First-principles data

When tetragonal Li4SrSe2Br2 (P4/mmm, #123) is calculated with DFT-PBE, the lattice constant a is 4.555 Å, the unit cell dimension c is 11.32 Å, the density ρ is 3.063 g/cm^3 and the mean nearest-neighbor separation is 2.645 Å.
When ZnTe (P63mc) (-2% biaxial strain in the (0001) plane) is calculated with DFT (LDA), the strain energy Es is 7.315 meV per atom and the average in-plane stress (tensile positive) is -2.145 GPa.
We ran DFT-PBEsol on SiGe3 (P-6m2) (remark: without LO-TO splitting) and found that its highest optical phonon frequency at Γ is 452 cm⁻¹.
We ran GFN1-xTB (tight binding) on orthorhombic ordered Si0.5Ge0.5 (Imm2, #44) (biaxially strained by -0.75% in the (100) plane) and found that its average volume per atom is 22.9 Å³/atom.
When orthorhombic DyHf2Zr (Pmm2, #25) is calculated with DFT-PBEsol, the average volume per atom is 23.1 Å³/atom.
When rhombohedral VNiF (R3m, #160) (biaxially strained by -0.75% in the (0001) plane) is calculated with DFT-PBE, the strain component in the direction normal to (0001) is 0.392 %.
When tetragonal ordered In0.25Ga0.75P (P-4m2, #115) (at the lattice parameters of InGa3As4) is calculated with PET-OMat-S+D3(BJ) (machine-learned potential), the Hill shear modulus is 38.90 GPa, the isotropic Young's modulus in the Voigt–Reuss–Hill (VRH) scheme is 88.48 GPa, the C11 is 96.57 GPa, the C12 is 3.10 GPa, the C13 is 21.52 GPa and the C33 is 80.65 GPa.
When cubic ordered Ga0.5Al0.5N (F-43m, #216) is calculated with DFT-PBEsol (remark: doubtful: it includes the strain energy of another functional's geometry), the relative energy vs. P-4m2 ordering is 3.470 meV per atom.
When 2H-aluminum phosphide is calculated with GFN1-xTB (tight binding), the compression modulus is 69 GPa. In the lab, AlP (F-43m) shows a bulk modulus of 95 GPa.
We ran DFT-PBE on TiP (P63/mmc) (on the lattice of TiAs) and found that its mean nearest-neighbor separation is 2.564 Å and its average distance from the P site to its 6 nearest neighbors is 2.596 Å.
When monoclinic ordered Sn2.5Ge1.5C (Cm, #8) is calculated with PET-MAD-S 1.6 (machine-learned potential), the average volume per atom is 22.7 Å³/atom.
We ran DFT-PBEsol on cubic HfMg2 (Fd-3m, #227) and found that its formation energy from the elements is 0.27 eV per atom.